Crystal	Symmetry	System	Method	Remark	Result
hexagonal gadolinium trihydride	P-3c1	neutral missing Gd atom (v_Gd), 24-atom cell, Gd-rich	GGA-PBEsol	-	formation enthalpy 6.62 eV
C14 Laves phase Tc₂Sc	-	(10-10) surface, 4.5 Å film	GAM	-	vacuum work function 3.55 eV
Ga3NPAs	P3m1	neutral Ga vacancy (site 4 of 6), 36-atom cell	r²SCAN	doubtful	net magnetic moment of the simulation cell (spin only) 1 Bohr magnetons
rhombohedral ZnNiBa₂	R3m	-	SevenNet-0 (machine-learned potential)	-	GH 7.04 GPa; Hill Young's modulus EH 18.34 GPa; C11 29.48 GPa; C12 10.91 GPa; C13 8.10 GPa; C33 26.05 GPa
rhombohedral AlZnSrBa	R3m	K replacing Sr (K_Sr), 1 in 7	HISS	-	electronic density of states near the Fermi level (within about 0.4 eV) 0.749 states/eV per atom
monoclinic SnCdPbSe₃	C2	-	r²SCANh	-	median optical transition energy 3.210 eV
Ti5AuIn4	P4/mmm	(101) surface, 11.7 Å film	GGA-PBEsol	-	electronic density of states near the Fermi level (within about 0.2 eV) 1.004 states/eV per atom
trigonal Pt₂TiSe₃Te₃	P3m1	neutral missing Pt atom (v_Pt) (next to 3 Se and 3 Te), 36-atom cell	r²SCAN+D3(BJ)-ATM	doubtful	electronic density of states near the Fermi level (within about 0.4 eV) 0.436 states/eV per atom; maximum atom-resolved spin moment 0.473 Bohr magnetons
triclinic GaAl₅V₄	P-1	-	PET-MAD-S 1.6 (machine-learned potential)	-	GH 88.04 GPa; Hill Young's modulus EH 216.0 GPa; ω_max(Γ) of the simulation cell 398.7 cm-1; ΔE_mix vs. C2/m V₂Al₃ and C2/m V₂Ga₃ -4.493 meV per atom; VRH Poisson's ratio 0.227; isotropic aggregate VP 7.278 km/s
Zr3Ti5Co2Ag6	I4mm	-	EAM (force field)	doubtful: it relaxed to a cell whose proportions differ from the given one's by over 8%	transverse sound velocity vt of the polycrystalline aggregate 2.072 km/s; Debye characteristic temperature from elastic data 267.2 K
ZrTiSe4	P2/m	-	HSE06+D3(BJ)	-	electronic density of states near the Fermi level (within about 0.4 eV) 0.092 states/eV per atom
monoclinic Zn₂Cd₃S₅	C2	(100) surface, 4.5 Å film	HSE	-	calculated bandgap 3.08 eV
tetragonal Hg₈SeTe₇	P-42m	Sb replacing Te (Sb_Te) (site 2 of 4), 1 in 14	PET-OMAD-S (machine-learned potential)	-	substitution energy 0.78 eV
tetragonal SnCuPd₂	P4/mmm	neutral Cu antisite on the Sn site (Cu_Sn), 32-atom cell	GGA-PBEsol	-	electronic density of states near the Fermi level (within about 0.4 eV) 0.394 states/eV per atom
rhombohedral In₄AuAg₃O₈	R-3m	-	LDA	-	calculated bandgap 0.47 eV
monoclinic Ga₇P₄AsSb₂	Cm	neutral Li interstitial defect (Liᵢ), 28-atom cell, from the pure elements	SevenNet-l3i5 (machine-learned potential)	-	formation enthalpy -0.35 eV